Computed values

With PBE, we obtain for hafnium silicate (C2, #5) a mean separation ⟨d⟩ between hafnium and its 4 closest neighbors of 1.945 Å.
With PBEsol, we obtain for HfSi2N4 (Cc, #9) a mean separation ⟨d⟩ between hafnium and its 4 closest neighbors of 2.082 Å.
Calculations on HfGeSiN4 (P2_1/m, #11) with PBE yield a mean separation ⟨d⟩ between hafnium and its 4 closest neighbors of 2.045 Å.
With PBEsol, we obtain for HfZr2TiO8 (I-4) (remark: doubtful) a mean separation ⟨d⟩ between hafnium and its 4 closest neighbors of 2.033 Å.